Compound & Symmetry & Case & Theory & Remark & Result & expt. \\
\hline
α-quartz SiO2 & P3_221 & C at the O position, net magnetization 1 μB (q = +1), 2 μB (q = 0), metastable geometry for q = +1 & r2SCAN meta-GGA & one charge is never the lowest (negative U); this method missed its lab check & charge-state transition level (0/+1) referenced to the VBM 0.62 eV; donor ionization energy (0/+1) 5.99 eV & - \\
GaAl7N8 & Cm & Ni interstitial, alloy with an ordered atomic arrangement & r2SCAN with HSE06 band edges & a lower state may be missing; less sure for a partly filled d or f shell; a charge may not be stable; the host's gap may be too narrow & acceptor ionization energy (−1/0) 5.07 eV; charge-state transition level (−1/0) under the CBM 0.16 eV; charge-state transition level (−2/−1) referenced to the VBM 5.11 eV; charge-state transition level (−2/−1) under the CBM 0.12 eV & - \\
anatase TiO2 & I4_1/amd & Ba at the Ti position & DD-RSH-CAM & - & charge-state transition level (−2/0) referenced to the VBM 2.70 eV; charge-state transition level (−2/0) under the CBM 1.96 eV & - \\
wurtzite GaN & P6_3mc & Li at the Ga position, most stable configuration of each charge state & DD-r2SCAN & not checked against measurements & acceptor ionization energy (−1/0) 0.89 eV; pressure coefficient of ε(0/-1) − EV -7 meV/GPa; pressure coefficient of the depth of the (0/-1) charge transition level below the conduction band edge 45 meV/GPa & GaN (P63mc): defect level above the valence band 0.75 eV (for Li, acceptor, approximate, from broad PL band assuming conduction band to acceptor recombination, photoluminescence) \\
cubic AlAs & - & Mg interstitial & DD-RSH-CAM & a lower state may be missing; the guest may have taken a host atom's site; this method missed its lab check & charge-state transition level (0/+2) referenced to the VBM 1.78 eV; charge-state transition level (0/+2) under the CBM 0.45 eV & - \\
GeSi3 & P-4m2 & interstitial Fe, an ordered alloy & r2SCAN with HSE06 band edges & a lower state may be missing; less sure for a partly filled d or f shell; this method missed its lab check & charge-state transition level (0/+1) referenced to the VBM 0.32 eV; donor ionization energy (0/+1) 0.60 eV & - \\
zinc-blende ZnSe & F-43m & Sb on Zn's site & DD-RSH-CAM & a charge may not be stable & charge-state transition level (+2/+3) referenced to the VBM 0.29 eV; charge-state transition level (+2/+3) under the CBM 2.79 eV & - \\
ScAl7N8 & Cm & Na interstitial, alloy with an ordered atomic arrangement & HSE06 hybrid DFT & a lower state may be missing; the carriers may be the host's own; the host's gap may be too narrow; this method missed its lab check & charge-state transition level (0/+1) referenced to the VBM 5.00 eV; donor ionization energy (0/+1) 0.37 eV & - \\
monoclinic ZrO2 & P2_1/c & Cl at the O position, most stable configuration of each charge state & r2SCAN meta-GGA & not checked against measurements & charge-state transition level (0/+1) referenced to the VBM 4.04 eV; pressure coefficient of ε(+1/0) − EV 17 meV/GPa; pressure coefficient of the depth of the (+1/0) charge transition level below the conduction band edge -16 meV/GPa & - \\
Si_W point defect in suspended monolayer 2H-WS2 & - & - & HSE06 hybrid DFT & a charge is only barely stable; such values missed their lab check & charge-state transition level (0/+1) referenced to the VBM 0.09 eV; donor ionization energy (0/+1) 2.27 eV; (+1/0) charge transition level relative to the vacuum level -6.02 eV & - \\
Bi_ad on free-standing ML 2H-MoS2 & - & - & r2SCAN+rVV10 with spin–orbit coupling & such values missed their lab check & acceptor ionization energy (−1/0) 2.23 eV; charge-state transition level (−1/0) under the CBM -0.50 eV; (0/-1) charge transition level relative to the vacuum level -3.90 eV & - \\
additional lead atom in the amorphous Si3N4 matrix & - & averaged over the lowest-energy site in each cell & HSE06 on r2SCAN geometries & not checked against measurements; a learned potential made the glass; the guest binds to a flaw of the glass in some cells & charge-state transition level (0/+2) referenced to the VBM 1.85 eV & - \\
diamond cubic Si & Fd-3m & Fe interstitial & DD-RSH-CAM & a lower state may be missing; a less sure level; may be too deep; less sure for a partly filled d or f shell; this method missed its lab check & charge-state transition level (0/+1) referenced to the VBM 0.99 eV; donor ionization energy (0/+1) 0.09 eV & Si (Fd-3m): defect level above the valence band 0.4 eV (single crystal, for Fe, interstitial, donor), defect level below the conduction band 0.78873 eV (single crystal, for Fe, donor, neutral interstitial Fe, 0/+, lowest of three series (Fe+ core in ground level), transmission and photothermal ionization) \\
4H-SiC & - & vacant Si site complexed with a vacant Si site, hk configuration on Si sites, total magnetic moment 6 μ_B for q = -2 and 5 μ_B for q = -3, metastable configuration for q = -2 and -3 & r2SCAN meta-GGA & the same atoms are lower as another defect; the pair isn't bound at some charges; this method missed its lab check & charge-state transition level (−3/−2) referenced to the VBM 2.29 eV; charge-state transition level (−3/−2) under the CBM 0.31 eV & - \\
an extra Cu atom in amorphous HfO2 & - & mean over cells' lowest sites & PBEsol on r2SCAN geometries & not checked against measurements; a learned potential made the glass; charge or spin leaves the guest in some cells & charge-state transition level (−1/+1) referenced to the VBM 3.05 eV & - \\
beta-MoSi2 & - & C at the Si position & r2SCAN with HSE06 band edges & an unsure finite-size correction; a charge may not be stable; this method missed its lab check & charge-state transition level (−4/−2) referenced to the VBM 0.40 eV; charge-state transition level (−4/−2) under the CBM 0.14 eV & - \\